Computed values

Crystal, Space group, Theory, D(E) averaged from about 0.4 eV below to about 0.4 eV above E_F [states/eV per atom]
tetragonal Cu2AuBiSe4, "I-42m, no. 121", BEEF-vdW, 0.666